Computed values

At the r2SCAN+rVV10 level, Ag2MgSiTe4 [I-4] (temperature: 700, phases: crystal) shows a volume of the crystal at 700 K, by ab initio dynamics of 31.23 Å³ per atom.